Simulation summary

tetragonal Ta4Os2NiPdSn4 (No. 82) was studied in r2SCAN (remark: doubtful), where its hole mass (harmonic mean over directions) equals 0.461 m_e.
Within r2SCAN, hexagonal strontium monoxide (SrO) (No. 194) is found to have a hole mass (harmonic mean over directions) of 0.845 m_e and a median energy of the optical transitions of 9.001 eV.
CsS3F (R3m) was studied in LAK, where its hole mass (harmonic mean over directions) equals 6.229 m_e.
triclinic C6H2B2Cl2O4 (No. 2) (under an applied pressure of 1 GPa) was studied in r2SCAN+D4 (remark: doubtful), where its hole mass (harmonic mean over directions) equals 1.674 m_e.
tetragonal tetrabromomethane (CBr4) (No. 121) was studied in SCAN+rVV10 (remark: doubtful), where its hole mass (harmonic mean over directions) equals 1.520 m_e.
Within r2SCAN, rhombohedral ordered In0.8Al0.2P0.8As0.2 (No. 160) (under biaxial strain of -1% in the (11-20) plane) is found to have a hole mass (harmonic mean over directions) of 0.213 m_e, an energy relative to the unstrained cell of 2.226 meV/atom and a mean in-plane stress, positive in tension of -1.415 GPa.
triclinic ordered NaInAs0.75P0.25 (No. 1) was studied in r2SCAN, where its hole mass (harmonic mean over directions) equals 0.472 m_e.
Within LDA, triclinic AlAu3O6 (No. 2) (remark: doubtful) is found to have a hole mass (harmonic mean over directions) of 1.975 m_e.